PdCo$_{2}$Pt$_{5}$Ni$_{2}$ (P2/m), +1% uniaxial deformation along [100] | PBEsol | total magnetic moment per atom 0.70 Bohr magnetons per atom
Fe$_{5}$Ni$_{6}$Al (Immm), +0.75% uniaxial deformation along [001] | HSE06 | total magnetic moment per atom 1.57 Bohr magnetons per atom
Ni$_{3}$Pt$_{4}$Cu (P4/mmm) | GAM | total magnetic moment per atom 0.49 Bohr magnetons per atom
alpha-nickel molybdate (C2/m), (100) plane strained biaxially by +2.4%, remaining dimensions unchanged | B3PW91 | total magnetic moment per atom 0.33 Bohr magnetons per atom
plutonium diselenide (P4/nmm) | MS-B86bl | total magnetic moment per atom 1.65 Bohr magnetons per atom
MnFe$_{5}$Ni$_{2}$ (P4/mmm) | PBEsol | total magnetic moment per atom 1.87 Bohr magnetons per atom
MnSe (P63/mmc), spins 90° spiral | HISS | total magnetic moment per atom 0.00 Bohr magnetons per atom
HfZrCo2Pt2Zn2 (P-4m2) | HISS | total magnetic moment per atom 0.25 Bohr magnetons per atom
Ca$_{2}$CoO$_{3}$ (C2/m) | LDA (remark: not the ground state) | total magnetic moment per atom 0.00 Bohr magnetons per atom
VMn$_{2}$GaO$_{6}$ (R3) | PBEsol | total magnetic moment per atom 1.00 Bohr magnetons per atom
Ba2RuPbS6 (P4/mmm), at 1 GPa | mBEEF | total magnetic moment per atom 0.31 Bohr magnetons per atom
Ti$_{2}$Co (I4/mmm), +2.4% uniaxial deformation along [110] | PBEsol (remark: doubtful) | total magnetic moment per atom 0.08 Bohr magnetons per atom